Simulation summary

[PBEsol on r2SCAN+rVV10 geometries] isolated slab with 6 metal-atom layers built from bulk ferroelectric Pca21 HfO2 in the (001) orientation, polar direction c, 1×2 lateral cell, positive face capped with 2 OH⁻ and negative face with 2 H⁺, 2 La atoms on the Hf sublattice and 1 vacant O site per 52 Å² cell, dopants confined to the outermost cation layer of the negative-polarity face (remark: not checked against measurements; includes a lasting rearrangement of the host): energy of solution of lanthanum from hexagonal La2O3, forming monoclinic HfO2 = -0.792 eV per La
[PBEsol on r2SCAN+rVV10 geometries] free-standing (101) slab of tetragonal (P42/nmc) Hf0.5Zr0.5O2 with 6 cation layers, indexed on a 3.6 × 3.6 × 5.2 Å cell, Hf and Zr in alternate planes, bare, doped with 1 La for Hf and 1 interstitial H per 45 Å² cell, dopants in the middle layers (remark: not checked against measurements; the doped film is only metastable): E_sol (from H2O and hexagonal La2O3, releasing m-HfO2) = 0.112 eV per La, magnitude of the dopant-induced change in the vacuum potential step across the slab = 0.32 eV